DFT results

At the r2SCAN meta-GGA level, cubic sodium mercury fluoride (Na₂HgF₆) [Fm3̄m] shows a magnetic moment of 0.00 μB per atom. According to r2SCAN meta-GGA, cubic intermetallic CaZnSn [F4̄3m] has a magnetic moment of 0.00 μB per atom. According to r²SCAN+U, triclinic Mn₂(SO₄)₃ [P1̄] has a magnetic moment of 0.00 μB per atom. At the r2SCAN meta-GGA level, trigonal manganese indium zirconium fluoride (MnInZrF₉) [P3m1] shows a density of 3.40 g/cm³, an energy above competing phases of 36 meV/atom and a cohesive energy of 4.91 eV/atom.